Calculated properties

[PBEsol] In2PAs (space group P-4m2), +1.5% uniaxial strain along [001]: lowest Γ-point phonon frequency excluding acoustic modes (imaginary reported as negative) = 58.92 1/cm
[PBEsol] AlGaO3 (space group R3c), uniaxial strain ∥ [0001]: +0.5%: cell length a = 4.888 Å, length of lattice vector c = 13.27 Å, ρ_calc = 5.249 g/cm³, mean nearest-neighbor separation = 1.887 Å, shortest O nearest-neighbour distance = 1.879 Å, maximum first-shell O–neighbour separation r_max = 2.094 Å